r²SCAN predicts that AgCuSe$_{4}$ in P2/c has a Drude plasma energy ħΩ_p of 0.81 eV, an RMS Fermi velocity of 2.35 ×10⁵ m/s, a ρλ of 193 ×10⁻¹⁶ Ω m², a lowest plasma frequency ω$_{p}$ of 0.62 eV, a maximum plasma frequency of 0.94 eV and a best-axis ρλ of 146 ×10⁻¹⁶ Ω m².